First-principles data

Within ωB97M-V/C-PCM//B3LYP-D4, the reaction of H2O2 with Ge(GeH3)4 in water to give H2O and Ge(GeH3)3(OGeH3) (undissociated solutes at 1 mol L⁻¹ in pure water, no explicit solvent molecules) (remark: checked against only a few measurements) is found to have a reaction Gibbs energy ΔrG at 25 °C of -322.5 kJ mol⁻¹.
Within GGA-PBEsol, wurtzite Al0.67Sc0.33N with 25% Ga on the cation sublattice (relaxed lattice parameters and positions (zero stress), one Al20Sc16Ga12N48 SQS, no configurational averaging) is found to have a static dielectric constant in the c-plane, strain-clamped of 10.46 and an εzz (static, z ∥ c) at constant strain of 13.79.
the aqueous-phase hydrolysis of the Y-O linkage by water in the Y(OH)2(H2O)-OY(OH)2(H2O) cluster representing Y2O3 (+3 explicit H2O, pure H2O, hydrolysis) was studied in ωB97M-V/SMD//B3LYP-D4 (remark: this method missed its lab check; includes the metal's uptake of water; the metal may hold too few waters; forms with a further bridge, which can be much lower, were left out), where its G_rel of the reactant complex (RC) at 25 °C, with the infinitely separated reactants set to zero equals -45.1 kJ mol⁻¹ and its Gibbs free energy change from the separated reactants to the product complex at 25 °C equals -6.1 kJ mol⁻¹.
wurtzite Al0.75Sc0.25N with O on 6.25% of the anion sites and compensating vacancies on 2.08% of the cation sites ((0001) film at 0% biaxial strain, one quasi-random Al35Sc12N45O3 cell) was studied in DFT-LDA (remark: the same calculation in HSE06 missed its lab check), where its calculated band-gap energy (counting any defect levels) equals 3.24 eV.
Within HSE06 on r²SCAN+rVV10 geometries, a free-standing (001) film of 6 cation layers cut from tetragonal (P42/nmc) ZrO2 (indexed on a 3.6 × 3.6 × 5.2 Å cell, with 2 NH3 taken up on each face per 26 Å² cell) (remark: not checked against measurements) is found to have a total energy of the corresponding bulk phase relative to the bulk m-phase (P21/c) of 95.3 meV per cation.
*CH2CH → *C2H2 + *H over Mo(321) was studied in RPBE//rev-vdW-DF2, where its forward barrier Ea,fwd, referenced to the adsorbed reactant equals 0.10 eV.
Within HSE06 on r²SCAN geometries, a Ga atom (bonded to 5 O at 1.88 to 2.18 Å) in amorphous oxide of In and Ga in the atomic ratio 1:5 (defect-free, melt-quenched sample 2) (remark: such values missed their lab check; a learned potential made the glass) is found to have a ⁷¹Ga quadrupole coupling constant (C_Q) of -8.4 MHz.
211 MAX phase Ti2AlC (r2SCAN-relaxed structure) was studied in PBEsol + Boltzmann transport with a constant mean free path (remark: the same calculation in r2SCAN missed its lab check; so anisotropic that a polycrystal's value can lie far from the mean), where its apparent Hall density at T = 295 K based on the magnitude of the average RH equals 13.8 ×10²² cm⁻³ and its Hall mobility per nm of mean free path at 295 K equals 0.268 cm2/V·s.
a free-standing (110)-cut membrane of rutile-structured GeO2 (P42/mnm) comprising 4 cationic layers (under -2% biaxial strain, clean surfaces) was studied in r²SCAN+rVV10 (remark: not checked against measurements), where its avg. bond length of surface O (CN = 2) equals 1.78 Å, its average Bader charge of 2-fold coordinated surface O equals -1.23 e, its avg. bond length of surface O (CN = 3) equals 1.89 Å and its average Bader charge of 3-fold coordinated surface O equals -1.28 e.
the gas-phase reaction GaH2Me → GaH + CH4 was studied in PBE0-D3(BJ) (remark: not checked against measurements), where its enthalpy of activation at 298 K (one step) equals 255.9 kJ mol⁻¹ and its ΔS‡ (298 K, 1 bar), one step equals 12 J/(mol K).
the reactant complex (RC) of HfI4(g) + Si(OH)(CH3)(OSiH3)2(g) → Hf(OSi(CH3)(OSiH3)2)I3(g) + HI(g) (singlet; second reactant: a molecular model of a silanol beside a methyl; surface modeled: a low-k organosilicate) was studied in ωB97X-D3(BJ), where its Hf-I bond length (bond that breaks during the reaction) equals 2.71 Å, its Hf-I MBO (bond broken on reaction) equals 1.02, its H-O bond length (bond that breaks during the reaction) equals 0.97 Å, its H-O MBO (bond broken on reaction) equals 0.87, its Hf–O distance (bond formed in the reaction) equals 2.28 Å and its Mayer bond order of the Hf–O bond formed in the reaction equals 0.37.
the gas-phase dissociation ZrO(OH) → Zr(OH) + O was studied in ωB97M-V//ωB97X-D3(BJ) (remark: not checked against measurements), where its bond dissociation energy at 0 K equals 7.52 eV.